DFT results

compound, symmetry, case, method, remark, bulk modulus B0 [GPa]
BiN2F5, "Immm, No. 71", -, rev-vdW-DF2, -, 15
Ti8Mn3Ag, P4/mmm, -, r²SCAN, -, 139
Pd4Zn3Al, "I4/mmm, No. 139", -, MACE-MPA-0 (machine-learned potential), doubtful: it relaxed to a cell whose proportions differ from the given one's by over 8%, 132
Ir4Mg3Si, "I4/mmm, No. 139", on the lattice of Ir4Zn3Si, PET-MAD-S 1.6 (machine-learned potential), -, 221